Task: estimate the HISS + transition-state theory with r²SCAN prefactors result for oxygen vacancy in amorphous indium–gallium–zinc oxide (In:Ga:Zn atomic ratio 1:4:1) (remark: a learned potential made the glass; not checked against measurements).
Answer: inter-sample standard deviation of the diffusivity activation energy, charge state +2, between 100 and 400 °C 0.34 eV